compound, space group, system, theory, ΔE_f [eV]
InGa3N4, Pmm2, "neutral Ga-on-In antisite, 32-atom cell, from the pure elements", DFT-r2SCAN, -1.21